DFT results

* La3Au3Sb4 [I-43d]: the study of doping limits (r2SCAN, against HSE06's band edges) n-type doping limit below the conduction band minimum -0.28 eV, p-type pinning energy relative to the VBM -0.36 eV
* sphalerite ZnSe: the study of doping limits (r2SCAN, against HSE06's band edges) n-type doping limit below the conduction band minimum -0.146 eV, p-type pinning energy relative to the VBM -0.47 eV
* Cu2HgSiTe2Se2 [C2]: the study of doping limits (r2SCAN, against HSE06's band edges) n-type doping limit below the conduction band minimum 0.365 eV, p-type pinning energy relative to the VBM -0.18 eV
* Ag3SbSe4 [I-42m]: the study of doping limits (r2SCAN+rVV10, against HSE06's band edges) n-type doping limit below the conduction band minimum 0.09 eV
* BaBi2O6 [P-31m]: the study of doping limits (r2SCAN, against HSE06's band edges) n-type doping limit below the conduction band minimum -1.14 eV, p-type pinning energy relative to the VBM 1.31 eV
* MgCdGe2As4 [I-4]: the study of doping limits (r2SCAN+rVV10, against HSE06's band edges) n-type doping limit below the conduction band minimum -0.11 eV, p-type pinning energy relative to the VBM 0.06 eV
* CeSn3O8 [Immm]: the study of doping limits (r2SCAN, against HSE06's band edges) n-type doping limit below the conduction band minimum -1.36 eV
* MgHg4S5 [I-4m2]: the study of doping limits (r2SCAN+rVV10, against HSE06's band edges) n-type doping limit below the conduction band minimum -0.61 eV, p-type pinning energy relative to the VBM 0.14 eV
* TlIn2GaSe4 [I222]: the study of doping limits (r2SCAN, against HSE06's band edges) n-type doping limit below the conduction band minimum 0.00 eV
* ordered Hg0.25Zn0.75Te [P-43m]: the study of doping limits (r2SCAN+rVV10, against HSE06's band edges) n-type doping limit below the conduction band minimum 0.40 eV, p-type pinning energy relative to the VBM -0.44 eV
* Ca2Cu2HfS5 [C2/m]: the study of doping limits (r2SCAN+rVV10, against HSE06's band edges) n-type doping limit below the conduction band minimum -0.04 eV, p-type pinning energy relative to the VBM 0.24 eV
* zinc blende BeSe: the study of doping limits (r2SCAN, against HSE06's band edges) n-type doping limit below the conduction band minimum 0.38 eV, p-type pinning energy relative to the VBM -0.71 eV, larger of the n-type and p-type doping limits 0.38 eV
* TcAlGe [I4mm]: the study of doping limits (r2SCAN, against HSE06's band edges) n-type doping limit below the conduction band minimum 0.10 eV, p-type pinning energy relative to the VBM -0.21 eV, larger of the n-type and p-type doping limits 0.10 eV
* Na4MgSi2Se6 [C2]: the study of doping limits (r2SCAN, against HSE06's band edges) n-type doping limit below the conduction band minimum 1.828 eV, p-type pinning energy relative to the VBM 0.68 eV
* β-Dy2B4O9: the study of doping limits (r2SCAN, against HSE06's band edges) n-type doping limit below the conduction band minimum 2.19 eV
* AgCdGaS3 [Cm]: the study of doping limits (r2SCAN+rVV10, against HSE06's band edges) n-type doping limit below the conduction band minimum 0.24 eV, p-type pinning energy relative to the VBM 0.22 eV
* CuTaO3 [C2/m]: the study of doping limits (r2SCAN, against HSE06's band edges) n-type doping limit below the conduction band minimum 1.50 eV, p-type pinning energy relative to the VBM 0.77 eV
* CsLiZn3O4 [Cm]: the study of doping limits (r2SCAN, against HSE06's band edges) n-type doping limit below the conduction band minimum 0.45 eV, p-type pinning energy relative to the VBM 1.36 eV
* Ag2CuSbS4 [I-4]: the study of doping limits (r2SCAN+rVV10, against HSE06's band edges) n-type doping limit below the conduction band minimum 0.04 eV, p-type pinning energy relative to the VBM -0.43 eV
* AlGeO3 [P-31m]: the study of doping limits (r2SCAN+rVV10, against HSE06's band edges) n-type doping limit below the conduction band minimum 1.00 eV, p-type pinning energy relative to the VBM 2.01 eV
* chalcopyrite AgAlSe2: the study of doping limits (r2SCAN, against HSE06's band edges) n-type doping limit below the conduction band minimum 0.80 eV, p-type pinning energy relative to the VBM -0.15 eV, larger of the n-type and p-type doping limits 0.80 eV
* TiSn2O4 [P4_2/mbc]: the study of doping limits (r2SCAN, against HSE06's band edges) n-type doping limit below the conduction band minimum 0.301 eV
* MgZnS2 [P-4m2]: the study of doping limits (r2SCAN, against HSE06's band edges) n-type doping limit below the conduction band minimum 0.02 eV, p-type pinning energy relative to the VBM 0.19 eV, doping limit (lesser of n-type and p-type) 0.02 eV
* CuHg2BS4 [I-4]: the study of doping limits (r2SCAN, against HSE06's band edges) n-type doping limit below the conduction band minimum 0.469 eV, p-type pinning energy relative to the VBM 0.12 eV
* AgAlTe2 [I-42d]: the study of doping limits (r2SCAN, against HSE06's band edges) n-type doping limit below the conduction band minimum 0.92 eV, p-type pinning energy relative to the VBM -0.21 eV, larger of the n-type and p-type doping limits 0.92 eV
* Sc2GeTe4 [C2/m]: the study of doping limits (r2SCAN+rVV10, against HSE06's band edges) n-type doping limit below the conduction band minimum 0.61 eV, p-type pinning energy relative to the VBM 0.38 eV, larger of the n-type and p-type doping limits 0.61 eV
* ordered Ba0.5Ca0.5O [Pnma]: the study of doping limits (r2SCAN, against HSE06's band edges) n-type doping limit below the conduction band minimum -0.12 eV, p-type pinning energy relative to the VBM 0.24 eV
* Sb2S3 [P21/c]: the study of doping limits (r2SCAN+rVV10, against HSE06's band edges) n-type doping limit below the conduction band minimum 0.32 eV, p-type pinning energy relative to the VBM 0.53 eV
* CsSmSiS4 [P212121]: the study of doping limits (r2SCAN, against HSE06's band edges) n-type doping limit below the conduction band minimum 0.51 eV
* CdGa4As4S [R3m]: the study of doping limits (r2SCAN, against HSE06's band edges) n-type doping limit below the conduction band minimum -0.18 eV, p-type pinning energy relative to the VBM -0.22 eV, doping limit (lesser of n-type and p-type) -0.22 eV
* Zn2AlO2N [Cmc2_1]: the study of doping limits (r2SCAN+rVV10, against HSE06's band edges) n-type doping limit below the conduction band minimum 0.33 eV, p-type pinning energy relative to the VBM 1.89 eV
* NaAg3TiSe4 [P-43m]: the study of doping limits (r2SCAN+rVV10, against HSE06's band edges) n-type doping limit below the conduction band minimum 1.07 eV, p-type pinning energy relative to the VBM -0.09 eV, doping limit (lesser of n-type and p-type) -0.09 eV